crystal; space group; case; functional; result
Co2FeSi; Fm-3m; pair: Co Fe; PET-OMATPES, in a cluster expansion on structures that the potential relaxed and DFT didn't; "critical temperature for disordering predicted by a machine-learned interatomic potential's cluster expansion 3730 K; fraction of antisite defects at 1000 K (ML potential cluster expansion) 0.7 %; cluster-expansion ordering energy based on a machine-learned interatomic potential 150 meV/atom"
Ga4 Ge1 Sb2 Se1; #82; -; r2SCAN; E_f -0.3 eV per atom